Computed values

DFT-r2SCAN predicts that the C$_\text{O}$-v$_\text{O}$ associate in monoclinic gallium sesquioxide (in its lowest form at each charge) (remark: not checked against measurements) has a lowest principal value of the elastic dipole (positive if it expands the crystal) (charge +2, Fermi level at the valence band top) of -1.0 eV, a middle principal value of the elastic dipole (positive if it expands the crystal) (charge +2, Fermi level at the valence band top) of 9.1 eV and a highest principal value of the elastic dipole (positive if it expands the crystal) (charge +2, Fermi level at the valence band top) of 14.1 eV. DFT-HSE06 predicts that Bi$_\text{Ti}$ in anatase titanium(IV) oxide (in its lowest form at each charge) (remark: not checked against measurements) has a lowest principal value of the elastic dipole (positive if it expands the crystal) (charge -1, Fermi level at the valence band top) of 24.5 eV, a middle principal value of the elastic dipole (positive if it expands the crystal) (charge -1, Fermi level at the valence band top) of 28.1 eV and a highest principal value of the elastic dipole (positive if it expands the crystal) (charge -1, Fermi level at the valence band top) of 28.1 eV. HSEsol gives Pb$_\text{Zr}$ in baddeleyite (zirconium(IV) oxide) (in its lowest form at each charge) (remark: the supercell may bias an open shell's anisotropy; not checked against measurements) a lowest principal value of the elastic dipole (positive if it expands the crystal) (charge +1, Fermi level at the valence band top) of 2.0 eV, a middle principal value of the elastic dipole (positive if it expands the crystal) (charge +1, Fermi level at the valence band top) of 6.7 eV and a highest principal value of the elastic dipole (positive if it expands the crystal) (charge +1, Fermi level at the valence band top) of 9.9 eV. DFT-r2SCAN predicts that In on Mo's site next to a vacancy of Mo in Mo (Im-3m) (in the lowest form on its migration path) (remark: the same calculation in PBEsol missed its lab check) has a lowest principal value of the elastic dipole (positive if it expands the crystal) of -6.9 eV, a middle principal value of the elastic dipole (positive if it expands the crystal) of -1.5 eV and a highest principal value of the elastic dipole (positive if it expands the crystal) of -1.5 eV. DFT-HSE06 predicts that the v$_\text{Al}$-v$_\text{As}$ associate in B3 aluminium arsenide (in its lowest form at each charge) (remark: not checked against measurements) has a lowest principal value of the elastic dipole (positive if it expands the crystal) (charge +1, Fermi level at the valence band top) of -0.9 eV, a middle principal value of the elastic dipole (positive if it expands the crystal) (charge +1, Fermi level at the valence band top) of 0.9 eV and a highest principal value of the elastic dipole (positive if it expands the crystal) (charge +1, Fermi level at the valence band top) of 4.6 eV. DFT-HSE06 predicts that the O$_\text{N}$-Y$_\text{Al}$ associate in wurtzite aluminium nitride (in its lowest form at each charge) (remark: not checked against measurements) has a lowest principal value of the elastic dipole (positive if it expands the crystal) (charge +1, Fermi level at the valence band top) of 11.1 eV, a middle principal value of the elastic dipole (positive if it expands the crystal) (charge +1, Fermi level at the valence band top) of 13.8 eV and a highest principal value of the elastic dipole (positive if it expands the crystal) (charge +1, Fermi level at the valence band top) of 17.5 eV. DFT-r2SCAN predicts that the N$_\text{O}$-v$_\text{O}$ associate in wurtzite zinc monoxide (in its lowest form at each charge) (remark: not checked against measurements) has a lowest principal value of the elastic dipole (positive if it expands the crystal) (charge -1, Fermi level at the valence band top) of -8.8 eV, a middle principal value of the elastic dipole (positive if it expands the crystal) (charge -1, Fermi level at the valence band top) of -8.3 eV and a highest principal value of the elastic dipole (positive if it expands the crystal) (charge -1, Fermi level at the valence band top) of -6.7 eV. DFT-HSE06 gives Zn on Si's site next to interstitial O in diamond cubic Si (Fd-3m) (in its lowest form at each charge) a lowest principal value of the elastic dipole (positive if it expands the crystal) (charge 0) of -10.9 eV, a middle principal value of the elastic dipole (positive if it expands the crystal) (charge 0) of 11.1 eV and a highest principal value of the elastic dipole (positive if it expands the crystal) (charge 0) of 12.1 eV. DFT-HSE06 predicts that F on N's site next to O on N's site in wurtzite GaN (P63mc) (in its lowest form at each charge) (remark: not checked against measurements) has a lowest principal value of the elastic dipole (positive if it expands the crystal) (charge +1, Fermi level at the valence band top) of -2.3 eV, a middle principal value of the elastic dipole (positive if it expands the crystal) (charge +1, Fermi level at the valence band top) of 9.2 eV and a highest principal value of the elastic dipole (positive if it expands the crystal) (charge +1, Fermi level at the valence band top) of 15.9 eV. DFT-r2SCAN gives Sb$_\text{Ga}$ in indium gallium zinc oxide (#10) (with its cations ordered, in its lowest form at each charge) (remark: not checked against measurements) a lowest principal value of the elastic dipole (positive if it expands the crystal) (charge 0) of 8.4 eV, a middle principal value of the elastic dipole (positive if it expands the crystal) (charge 0) of 14.1 eV and a highest principal value of the elastic dipole (positive if it expands the crystal) (charge 0) of 17.4 eV. DFT-HSE06 gives B on Mg's site next to a vacancy of Mg in MgO (Fm-3m) (in its lowest form at each charge) (remark: the supercell may bias an open shell's anisotropy; not checked against measurements) a lowest principal value of the elastic dipole (positive if it expands the crystal) (charge 0) of -2.7 eV, a middle principal value of the elastic dipole (positive if it expands the crystal) (charge 0) of 0.5 eV and a highest principal value of the elastic dipole (positive if it expands the crystal) (charge 0) of 6.8 eV. DFT-r2SCAN predicts that Ti on Hf's site next to interstitial H in HfZrO4 (Pc) (an ordered alloy, in its lowest form at each charge) (remark: the supercell may bias an open shell's anisotropy; not checked against measurements) has a lowest principal value of the elastic dipole (positive if it expands the crystal) (charge 0) of -3.4 eV, a middle principal value of the elastic dipole (positive if it expands the crystal) (charge 0) of -0.3 eV and a highest principal value of the elastic dipole (positive if it expands the crystal) (charge 0) of 2.1 eV.